Calculations on Si–N bond scission by N(CH3)4⁺/OH⁻ in water for the Si(NH2)2(OH)-N(SiH3)2 cluster model of silicon nitride (reactants plus 3 explicit H2O, preformed etchant complex conc. 1 M, associative mechanism) with LC-ωPBE-D3(BJ)/SMD//B3LYP-D4 (remark: this method missed its lab check; ωB97M-V's Si-N barriers are far below those from measured etch rates) yield a Gibbs energy barrier at 25 °C (largest rise from the reactants or any minimum reached first) of 67.4 kJ/mol and a log10 of the Eyring rate per bond in s⁻¹ (25 °C, 1 mol/L of preassociated etchant) of 1.0.

With ωB97M-V/SMD//B3LYP-D4, we obtain for OH⁻-induced rupture of the Si–C bond of SiF3-CH2Si(OH)3 (a molecular model of SiC or SiCO) in aqueous media (3 added explicit waters, c(etchant) = 1 mol/L, along the associative path) (remark: this method missed its lab check) a Gibbs energy barrier at 25 °C (largest rise from the reactants or any minimum reached first, even off the path) of 140.9 kJ/mol, a log10 of the Eyring rate per bond in s⁻¹ (25 °C, 1 mol/L of etchant) of -11.9 and a log10 of the second-order Eyring rate constant per bond in L mol⁻¹ s⁻¹ (25 °C, dilute limit) of -0.3.

With PBE0-D3(BJ)/SMD//B3LYP-D4, we obtain for the aqueous cleavage of the Si-Ge bond of SiH-Ge at a corner of a ten-atom cage cut from silicon and capped with H, as on a (111) face, with Si elsewhere (a cluster model of SiGe) by F⁻ (3 further explicit waters, etchant at 1 mol/L, an alternative to the lowest path found, associative path) (remark: this method missed its lab check; rough, as a constrained structure stands in for a saddle; ωB97M-V's barriers for Ge and SiGe are far above those from measured etch rates) a Gibbs energy barrier at 25 °C (largest rise from the reactants or any minimum reached first) of 106.0 kJ/mol.

Calculations on the aqueous cleavage of the Si-C bond of SiF3-C6H5 (a cluster model of a low-k film, as made or after a plasma) by HF2⁻ (3 added explicit waters, c(etchant) = 1 mol/L, along the associative path) with PBE0-D3(BJ)/SMD//B3LYP-D4 (remark: this method missed its lab check) yield a Gibbs energy barrier at 25 °C (largest rise from the reactants or any minimum reached first) of 88.1 kJ/mol and a log10 of the Eyring rate per bond in s⁻¹ (25 °C, 1 mol/L of etchant) of -2.6.

Calculations on the aqueous cleavage of the Mo-N bond of MoO2(OH)-NHMoO2OH (a cluster model of the oxidised surface of a nitride of Mo) by H3PO4 (3 further explicit waters, etchant at 1 mol/L, a path on which the metal first binds the new group) with LC-ωPBE-D3(BJ)/SMD//B3LYP-D4 (remark: this method missed its lab check; rough, as its top isn't a saddle; the metal has fewer neighbors than in many solids, so may react far more easily than its film; the metal may hold too few waters; ωB97M-V's barriers on metals are below measured ones; forms with a further bridge, which can be much lower, were left out) yield a Gibbs energy barrier at 25 °C (largest rise from the reactants or any minimum reached first) of 23.1 kJ/mol and a log10 of the Eyring rate per bond in s⁻¹ (25 °C, 1 mol/L of etchant) of 8.8.

Calculations on rupture of the Si–O linkage of SiF3-OSi(OH)3 (a molecular model of SiO2) in water on attack by HO2⁻ (whose O–O linkage stays intact) (3 added explicit waters, c(etchant) = 1 mol/L, along the associative path) with PBE0-D3(BJ)/SMD//B3LYP-D4 (remark: this method missed its lab check) yield a Gibbs energy barrier at 25 °C (largest rise from the reactants or any minimum reached first) of 48.0 kJ/mol and a log10 of the Eyring rate per bond in s⁻¹ (25 °C, 1 mol/L of etchant) of 4.4.

With LC-ωPBE-D3(BJ)/SMD//B3LYP-D4, we obtain for the aqueous cleavage of the Si-O bond of Si(CH3)(OH)2-OSiH3 (a cluster model of a low-k organosilicate) by water (helped by acetic acid) (3 further explicit waters, etchant at 1 mol/L, associative path) (remark: this method missed its lab check) a Gibbs energy barrier at 25 °C (largest rise from the reactants or any minimum reached first) of 91.0 kJ/mol and a log10 of the Eyring rate per bond in s⁻¹ (25 °C, 1 mol/L of etchant) of -3.1.

With ωB97M-V/SMD//B3LYP-D4, we obtain for the Ga-O bond-breaking reaction in wet etching of Ga silicate by aqueous HF (cluster model Ga(OH)2(H2O)-OSi(OH)3) (with 3 extra explicit water molecules and 1 M etchant, route where the new group first attaches to the metal) (remark: this method missed its lab check; the metal has fewer neighbors than in many solids, so may react far more easily than its film; the metal may hold too few waters; ωB97M-V's barriers on metals are below measured ones; forms with a further bridge, which can be much lower, were left out) a Gibbs energy barrier at 25 °C (largest rise from the reactants or any minimum reached first) of 29.9 kJ/mol and a log10 of the Eyring rate per bond in s⁻¹ (25 °C, 1 mol/L of etchant) of 7.6.

With ωB97M-V/C-PCM//B3LYP-D4, we obtain for the wet-chemical oxidation of the Ge-Ge bond in a Ge(OH)F2-GeH3 cluster representing germanium by aqueous PAA (peracetic acid) (1 M etchant, 3 extra explicit solvent waters, competing path to the lowest found, oxidation in multiple steps) (remark: this method missed its lab check; probably too high, as this functional overestimates saddles with a long O-O bond; ωB97M-V's barriers for Ge and SiGe are far above those from measured etch rates) a Gibbs energy barrier at 25 °C (largest rise from the reactants or any minimum reached first) of 90.6 kJ/mol.

Calculations on H3PO4-mediated Ga–N bond scission in the GaN model cluster GaCl2(H2O)-NH2 in water (with 3 extra explicit water molecules and 1 M etchant, route where the new group first attaches to the metal) with ωB97M-V/C-PCM//B3LYP-D4 (remark: this method missed its lab check; the metal has fewer neighbors than in many solids, so may react far more easily than its film; the metal may hold too few waters; ωB97M-V's barriers on metals are below measured ones) yield a Gibbs energy barrier at 25 °C (largest rise from the reactants or any minimum reached first) of 48.3 kJ/mol and a log10 of the Eyring rate per bond in s⁻¹ (25 °C, 1 mol/L of etchant) of 4.3.

Calculations on the cleavage of the Ge–O bond of the germanium silicate cluster model GeF3-OSi(OH)3 by HF2⁻ in water (3 added explicit waters, c(etchant) = 1 mol/L, along the associative path) with r2SCAN-D4/SMD//B3LYP-D4 (remark: this method missed its lab check) yield a Gibbs energy barrier at 25 °C (largest rise from the reactants or any minimum reached first) of 40.0 kJ/mol and a log10 of the Eyring rate per bond in s⁻¹ (25 °C, 1 mol/L of etchant) of 5.8.

Calculations on HF-mediated W–O bond scission in the WO3 model cluster WO2(OH)-OWO2OH in water (with 2 extra explicit water molecules and 1 M etchant, route where the new group first attaches to the metal) with PBE0-D3(BJ)/SMD//B3LYP-D4 (remark: this method missed its lab check; a lower path may exist; rough, as its top isn't a saddle; the metal has fewer neighbors than in many solids, so may react far more easily than its film; the metal may hold too few waters; ωB97M-V's barriers on metals are below measured ones; forms with a further bridge, which can be much lower, were left out) yield a Gibbs energy barrier at 25 °C (largest rise from the reactants or any minimum reached first) of 48.5 kJ/mol and a log10 of the Eyring rate per bond in s⁻¹ (25 °C, 1 mol/L of etchant) of 4.3.

Calculations on the aqueous cleavage of the Si-C bond of Si(OH)3-C2H5 (a cluster model of a low-k film, as made or after a plasma) by acid hydrolysis with H3O⁺ (3 further explicit waters, etchant at 1 mol/L, an alternative to the lowest path found, direct path with no adduct) with LC-ωPBE-D3(BJ)/SMD//B3LYP-D4 (remark: this method missed its lab check; probably too high, as the hydronium must stay beside the bond) yield a Gibbs energy barrier at 25 °C (largest rise from the reactants or any minimum reached first) of 200.1 kJ/mol.

Calculations on the aqueous cleavage of the Hf-O bond of Hf(OH)3-OHf(OH)3 (a cluster model of HfO2) by H2SO4 (3 further explicit waters, etchant at 1 mol/L, its parts already together, an alternative to the lowest path found, a path on which the metal first binds the new group) with ωB97M-V/SMD//B3LYP-D4 (remark: this method missed its lab check; the metal has fewer neighbors than in many solids, so may react far more easily than its film; the metal may hold too few waters; ωB97M-V's barriers on metals are below measured ones; forms with a further bridge, which can be much lower, were left out) yield a Gibbs energy barrier at 25 °C (largest rise from the reactants or any minimum reached first) of 61.8 kJ/mol.

Calculations on the aqueous-phase reaction of F⁻ with SiH2(SiH3)-SiH3 (Si cluster model) that breaks the Si-Si bond (4 added explicit waters, c(etchant) = 1 mol/L, along the associative path) with ωB97M-V/SMD//B3LYP-D4 (remark: this method missed its lab check) yield a Gibbs energy barrier at 25 °C (largest rise from the reactants or any minimum reached first) of 102.8 kJ/mol, a log10 of the Eyring rate per bond in s⁻¹ (25 °C, 1 mol/L of etchant) of -5.2 and a log10 of the second-order Eyring rate constant per bond in L mol⁻¹ s⁻¹ (25 °C, dilute limit) of -5.2.

Calculations on In-O cleavage by HF(aq) in a model of In silicate (cluster: [In(OH)3-OSi(OH)3]⁻) (3 additional explicit waters, etchant concentration 1 mol L⁻¹, via initial coordination of the entering ligand to the metal, not the lowest route located) with ωB97M-V/SMD//B3LYP-D4 (remark: this method missed its lab check; the metal has fewer neighbors than in many solids, so may react far more easily than its film; the metal may hold too few waters; ωB97M-V's barriers on metals are below measured ones; forms with a further bridge, which can be much lower, were left out) yield a Gibbs energy barrier at 25 °C (largest rise from the reactants or any minimum reached first) of 35.8 kJ/mol.

Calculations on the aqueous oxidation of the Si-Si bond of SiH2(SiH3)-SiH3 (a cluster model of silicon) by H2O2 (4 further explicit waters, etchant at 1 mol/L, multistep oxidation) with DLPNO-CCSD(T)/CBS//B3LYP-D4 plus ωB97M-V/SMD solvation (remark: this method missed its lab check) yield a Gibbs energy barrier at 25 °C (largest rise from the reactants or any minimum reached first) of 124.4 kJ/mol and a log10 of the Eyring rate per bond in s⁻¹ (25 °C, 1 mol/L of etchant) of -9.0.

With PBE0-D3(BJ)/SMD//B3LYP-D4, we obtain for Si-Si scission by HF(aq) (Si model cluster: SiH(SiH3)2-SiH3) (4 added explicit waters, c(etchant) = 1 mol/L, along the associative path) (remark: this method missed its lab check) a Gibbs energy barrier at 25 °C (largest rise from the reactants or any minimum reached first) of 127.6 kJ/mol and a log10 of the Eyring rate per bond in s⁻¹ (25 °C, 1 mol/L of etchant) of -9.6.

With DLPNO-CCSD(T)/CBS//B3LYP-D4 plus ωB97M-V/SMD solvation, we obtain for the aqueous cleavage of the Si-C bond of Si(CH3)(OH)2-CH3 (a cluster model of a low-k organosilicate) by acid hydrolysis with H3O⁺ (3 further explicit waters, etchant at 1 mol/L, an alternative to the lowest path found, direct path with no adduct) (remark: this method missed its lab check; probably too high, as the hydronium must stay beside the bond) a Gibbs energy barrier at 25 °C (largest rise from the reactants or any minimum reached first) of 184.0 kJ/mol.

Calculations on Si(SiH3)3-H + F⁻ (aqueous Si-H cleavage, Si cluster model) (4 added explicit waters, c(etchant) = 1 mol/L, along the associative path) with ωB97M-V/SMD//B3LYP-D4 (remark: this method missed its lab check) yield a Gibbs energy barrier at 25 °C (largest rise from the reactants or any minimum reached first) of 121.4 kJ/mol, a log10 of the Eyring rate per bond in s⁻¹ (25 °C, 1 mol/L of etchant) of -8.5 and a log10 of the second-order Eyring rate constant per bond in L mol⁻¹ s⁻¹ (25 °C, dilute limit) of -8.5.

Calculations on the Si–H hydrolysis step for Si(SiH3)2F-H in water, facilitated by H3PO4 (silicon cluster model) (3 added explicit waters, c(etchant) = 1 mol/L, along the associative path) with PBE0-D3(BJ)/SMD//B3LYP-D4 (remark: this method missed its lab check) yield a Gibbs energy barrier at 25 °C (largest rise from the reactants or any minimum reached first) of 82.2 kJ/mol and a log10 of the Eyring rate per bond in s⁻¹ (25 °C, 1 mol/L of etchant) of -1.6.

With PBE0-D3(BJ)/SMD//B3LYP-D4, we obtain for the aqueous cleavage of the Ge-O bond of Ge(OH)-OGeOH (a cluster model of GeO) by OH⁻ (3 further explicit waters, etchant at 1 mol/L, an alternative to the lowest path found, associative path) (remark: this method missed its lab check; rough, as a constrained structure stands in for a saddle) a Gibbs energy barrier at 25 °C (largest rise from the reactants or any minimum reached first) of 77.5 kJ/mol.

With r2SCAN-D4/SMD//B3LYP-D4, we obtain for the aqueous reaction of water with the ZrO2 model cluster Zr(OH)3-OZr(OH)3 that breaks the Zr–O bond (1 further explicit water, in pure water, hydrolysis) (remark: this method missed its lab check; the metal has fewer neighbors than in many solids, so may react far more easily than its film; the metal may hold too few waters; ωB97M-V's barriers on metals are below measured ones; forms with a further bridge, which can be much lower, were left out) a Gibbs energy barrier at 25 °C (largest rise from the reactants or any minimum reached first) of 49.2 kJ/mol and a log10 of the Eyring rate per bond in s⁻¹ (25 °C, in pure water) of 4.2.

Calculations on the wet-etch step in which water cleaves the Sc-O bond of Sc(OH)2(H2O)-OSi(OH)3 (cluster model of Sc silicate) (neat H₂O, hydrolytic route, 3 added explicit H₂O) with ωB97M-V/SMD//B3LYP-D4 (remark: this method missed its lab check; the metal has fewer neighbors than in many solids, so may react far more easily than its film; the metal may hold too few waters; ωB97M-V's barriers on metals are below measured ones; forms with a further bridge, which can be much lower, were left out) yield a Gibbs energy barrier at 25 °C (largest rise from the reactants or any minimum reached first) of 55.0 kJ/mol and a log10 of the Eyring rate per bond in s⁻¹ (25 °C, in pure water) of 3.1.

With LC-ωPBE-D3(BJ)/SMD//B3LYP-D4, we obtain for the HO2⁻-mediated scission of Ti-N in Ti(OH)3-NH2 (oxidised-surface cluster model of Ti nitride) in water, without breaking the O-O bond of HO2⁻ (3 additional explicit waters, etchant concentration 1 mol L⁻¹, via initial coordination of the entering ligand to the metal, not the lowest route located) (remark: this method missed its lab check; the metal has fewer neighbors than in many solids, so may react far more easily than its film; the metal may hold too few waters; ωB97M-V's barriers on metals are below measured ones) a Gibbs energy barrier at 25 °C (largest rise from the reactants or any minimum reached first) of 36.5 kJ/mol.

With ωB97M-V/SMD//B3LYP-D4, we obtain for acid hydrolysis of the Ge–O bond in the GeO2 cluster model Ge(OGeH3)(OH)2-OGeH3 by aqueous H3O⁺ (3 added explicit waters, c(etchant) = 1 mol/L, along the associative path) (remark: this method missed its lab check; probably too high, as the hydronium must stay beside the bond) a Gibbs energy barrier at 25 °C (largest rise from the reactants or any minimum reached first) of 47.3 kJ/mol, a log10 of the Eyring rate per bond in s⁻¹ (25 °C, 1 mol/L of etchant) of 4.5 and a log10 of the second-order Eyring rate constant per bond in L mol⁻¹ s⁻¹ (25 °C, dilute limit) of 4.5.

With ωB97M-V/SMD//B3LYP-D4, we obtain for the Zr-O bond-breaking reaction in wet etching of Zr silicate by aqueous HCl (cluster model Zr(OSiH3)2(OH)-OSiH3) (microsolvated by 3 additional H2O, c(preassociated etchant) = 1 mol/L, entering ligand first adds to the metal center) (remark: this method missed its lab check; B3LYP-D4 and ωB97M-V disagree, so the saddle may be misplaced; the metal has fewer neighbors than in many solids, so may react far more easily than its film; the metal may hold too few waters; ωB97M-V's barriers on metals are below measured ones; forms with a further bridge, which can be much lower, were left out) a Gibbs energy barrier at 25 °C (largest rise from the reactants or any minimum reached first) of 52.6 kJ/mol and a log10 of the Eyring rate per bond in s⁻¹ (25 °C, 1 mol/L of preassociated etchant) of 3.6.

Calculations on acid hydrolysis of the In–P bond in the InP cluster model InCl2(H2O)-PH2 by aqueous H3O⁺ (3 extra explicit H2O, [etchant] = 1 M, hydrolysis pathway) with LC-ωPBE-D3(BJ)/SMD//B3LYP-D4 (remark: this method missed its lab check; the metal has fewer neighbors than in many solids, so may react far more easily than its film; the metal may hold too few waters; ωB97M-V's barriers on metals are below measured ones) yield a Gibbs energy barrier at 25 °C (largest rise from the reactants or any minimum reached first) of 53.9 kJ/mol and a log10 of the Eyring rate per bond in s⁻¹ (25 °C, 1 mol/L of etchant) of 3.4.

With r2SCAN-D4/SMD//B3LYP-D4, we obtain for the aqueous cleavage of the Si-O bond of Si(OH)3-OAl(OH)3⁻ (a cluster model of a silicate of Al) by acid hydrolysis with H3O⁺ (3 additional explicit water molecules, 1 M etchant, associative pathway, not the lowest path found) (remark: this method missed its lab check; the metal has fewer neighbors than in many solids, so may react far more easily than its film; the metal may hold too few waters; forms with a further bridge, which can be much lower, were left out) a Gibbs energy barrier at 25 °C (largest rise from the reactants or any minimum reached first) of 79.1 kJ/mol.

With DLPNO-CCSD(T)/CBS//B3LYP-D4 plus ωB97M-V/SMD solvation, we obtain for the breaking of the Ge-Si bond in a cluster model of SiGe, GeH2F-SiH3, on reaction with HF2⁻ in the aqueous phase (3 additional explicit water molecules, 1 M etchant, direct pathway without an adduct, not the lowest path found) (remark: this method missed its lab check; ωB97M-V's barriers for Ge and SiGe are far above those from measured etch rates) a Gibbs energy barrier at 25 °C (largest rise from the reactants or any minimum reached first) of 168.6 kJ/mol.

With ωB97M-V/SMD//B3LYP-D4, we obtain for the aqueous cleavage of the Al-P bond of Al(OH)2(H2O)-PH2 (a cluster model of AlP) by water (3 further explicit waters, in pure water, an alternative to the lowest path found, hydrolysis) (remark: this method missed its lab check; the metal has fewer neighbors than in many solids, so may react far more easily than its film; the metal may hold too few waters; ωB97M-V's barriers on metals are below measured ones) a Gibbs energy barrier at 25 °C (largest rise from the reactants or any minimum reached first) of 49.2 kJ/mol.

Calculations on the aqueous cleavage of the Nb-N bond of NbO(OH)2-NHNbO(OH)2 (a cluster model of the oxidised surface of a nitride of Nb) by water (3 further explicit waters, in pure water, hydrolysis) with PBE0-D3(BJ)/SMD//B3LYP-D4 (remark: this method missed its lab check; the metal has fewer neighbors than in many solids, so may react far more easily than its film; the metal may hold too few waters; ωB97M-V's barriers on metals are below measured ones; forms with a further bridge, which can be much lower, were left out) yield a Gibbs energy barrier at 25 °C (largest rise from the reactants or any minimum reached first) of 26.2 kJ/mol and a log10 of the Eyring rate per bond in s⁻¹ (25 °C, in pure water) of 8.2.